Calculations on In substituting for Al in YCuAl (space group P31m) (1 in 9) with LDA yield an average DOS within approximately ±0.4 eV of the Fermi level of 0.601 states/eV per atom.
Calculations on Fe5Co6Al (space group Immm) with PBEsol yield an average DOS within approximately ±0.4 eV of the Fermi level of 0.777 states/eV per atom, a degree of spin polarisation around EF of -55.27 %, a VRH shear modulus G of 106.2 GPa, a Young's modulus E in the Hill approximation of 272.8 GPa, a largest local magnetic moment (spin contribution) of 2.769 μB and a Poisson's ratio (Hill) of 0.284.
With r2SCAN, we obtain for the Al_{Si} defect in Pd2Si (space group Fm-3m) (1-in-8 replacement) an average DOS within approximately ±0.4 eV of the Fermi level of 0.414 states/eV per atom.
Calculations on Ta substituting for Mo (8-fold site) in Nb4Mo3Ru7 (space group P2/m) (1 in 6) with PBEsol yield an average DOS within approximately ±0.4 eV of the Fermi level of 0.696 states/eV per atom.
With HSE06, we obtain for TaVAl6 (space group P4/mmm) an average DOS within approximately ±0.4 eV of the Fermi level of 0.116 states/eV per atom.
With r2SCAN+SOC, we obtain for trigonal BaSi2 (space group P-3m1) an average DOS within approximately ±0.4 eV of the Fermi level of 0.287 states/eV per atom.
Calculations on Zr5TaCoGa2 (space group Ama2) (far pair) with rMS-RPBEl yield an average DOS within approximately ±0.4 eV of the Fermi level of 1.009 states/eV per atom.
Calculations on Y2Ir3Ga (space group R-3m) with r2SCAN-L yield an average DOS within approximately ±0.4 eV of the Fermi level of 0.620 states/eV per atom.
With BEEF-vdW, we obtain for Fe3O4 (space group Amm2) an average DOS within approximately ±0.4 eV of the Fermi level of 0.534 states/eV per atom and a largest local magnetic moment (spin contribution) of 3.647 μB. Experiment gives Fe3O4 (Fd-3m) an ordered moment of 3.7 μB (powder, for Fe, 298 K, B (octahedral) site, room temperature uncertain).
Calculations on Nb4W2Co8CuAg (space group Fmmm) with r2SCAN yield an average DOS within approximately ±0.4 eV of the Fermi level of 0.843 states/eV per atom and a mixing energy relative to Nb2WCo4Ag and Nb2WCo4Cu in the Pmmm structure of 5.044 meV atom⁻¹.
With r2SCAN, we obtain for the Ca_{La} defect (next to 8 La, 2 Ru and 2 Sn) in La4RuSn (space group C2/c) (1-in-16 replacement) (remark: doubtful: the cells may differ in a second way, such as a distortion that only some of them made, so their differences needn't come from the stated change) an average DOS within approximately ±0.4 eV of the Fermi level of 0.860 states/eV per atom.
Calculations on the Al_{Ti} defect (site 2 of 2) in ZnPbTi4N2 (space group P-6m2) (1-in-16 replacement) with HISS yield an average DOS within approximately ±0.4 eV of the Fermi level of 0.394 states/eV per atom.